Calculated properties

Formula & Symmetry & Theory & Result \\
\hline
C14H13N3O8 & #2 & r2SCAN+rVV10 & average C Bader charge 0.34 e; average H Bader charge 0.38 e; average O Bader charge -1.05 e; average N Bader charge -0.45 e \\
ruthenium diselenide & #12 & r2SCAN+rVV10 & average Ru Bader charge 0.47 e; average Se Bader charge -0.23 e \\
Zn2PtTi2 & #139 & r2SCAN meta-GGA & average Ti Bader charge 1.23 e; average Pt Bader charge -1.46 e; average Zn Bader charge -0.49 e \\
zincblende lanthanum mononitride & - & r2SCAN meta-GGA & average La Bader charge 1.77 e; average N Bader charge -1.77 e \\
Sn4Te2SeS & #10 & r2SCAN+rVV10 & average Sn Bader charge 0.83 e; average Te Bader charge -0.71 e; average Se Bader charge -0.90 e; average S Bader charge -1.03 e \\
FeMnSc2Ge2C & #8 & r2SCAN meta-GGA & average Sc Bader charge 1.63 e; average Mn Bader charge 0.41 e; average Fe Bader charge 0.14 e; average Ge Bader charge -1.03 e; average C Bader charge -1.75 e \\
HfMnPt2 & P4/mmm & r2SCAN meta-GGA & average Hf Bader charge 1.86 e; average Mn Bader charge 0.84 e; average Pt Bader charge -1.35 e \\
Ba3SiO & #12 & r2SCAN+rVV10 & average Ba Bader charge 1.03 e; average Si Bader charge -1.61 e; average O Bader charge -1.47 e \\
RhNiYSi2 & #119 & r2SCAN meta-GGA & average Y Bader charge 1.74 e; average Ni Bader charge -0.38 e; average Rh Bader charge -1.28 e; average Si Bader charge -0.04 e \\
RuZrGe2 & #55 & r2SCAN meta-GGA & average Zr Bader charge 1.54 e; average Ru Bader charge -0.65 e; average Ge Bader charge -0.44 e \\
SnAg4Sc & #191 & r2SCAN meta-GGA & average Sc Bader charge 1.56 e; average Ag Bader charge -0.32 e; average Sn Bader charge -0.27 e \\
PdLi4GeO6 & #5 & r2SCAN meta-GGA & average Li Bader charge 0.90 e; average Pd Bader charge 1.44 e; average Ge Bader charge 2.48 e; average O Bader charge -1.25 e \\
In2Ni9Ti & #123 & r2SCAN meta-GGA & average Ti Bader charge 1.45 e; average Ni Bader charge -0.28 e; average In Bader charge 0.54 e \\
C14H16N2O2 & #15 & r2SCAN+rVV10 & average C Bader charge 0.17 e; average H Bader charge 0.15 e; average O Bader charge -1.16 e; average N Bader charge -1.20 e \\
Pt15Mn4Ta & #123 & r2SCAN meta-GGA & average Ta Bader charge 1.88 e; average Mn Bader charge 1.12 e; average Pt Bader charge -0.42 e \\
Cr3TeBr7 & #156 & r2SCAN+U+rVV10 & average Cr Bader charge 1.36 e; average Te Bader charge -0.31 e; average Br Bader charge -0.54 e \\
Au5Rh2Ba12 & #12 & r2SCAN meta-GGA & average Ba Bader charge 0.98 e; average Rh Bader charge -1.77 e; average Au Bader charge -1.64 e \\
CuPrO2 & #166 & r2SCAN meta-GGA & average Pr Bader charge 2.21 e; average Cu Bader charge 0.52 e; average O Bader charge -1.37 e \\
Au2Nb4CN & #164 & r2SCAN meta-GGA & average Nb Bader charge 1.47 e; average Au Bader charge -1.07 e; average C Bader charge -1.92 e; average N Bader charge -1.80 e \\
MoNpK2O6 & #139 & r2SCAN+U & average K Bader charge 0.85 e; average Np Bader charge 2.81 e; average Mo Bader charge 2.43 e; average O Bader charge -1.16 e \\
CeCr4Al8 & I4/mmm & r2SCAN meta-GGA & average Ce Bader charge 1.29 e; average Cr Bader charge -0.41 e; average Al Bader charge 0.04 e \\
Lu4C7 & #14 & r2SCAN meta-GGA & average Lu Bader charge 1.91 e; average C Bader charge -1.09 e \\
La4N2Te3 & #62 & r2SCAN+rVV10 & average La Bader charge 1.79 e; average N Bader charge -1.69 e; average Te Bader charge -1.26 e \\
Pu3PaNa3Se8 & #166 & r2SCAN+rVV10 & average Na Bader charge 0.86 e; average Pa Bader charge 2.10 e; average Pu Bader charge 1.73 e; average Se Bader charge -1.23 e \\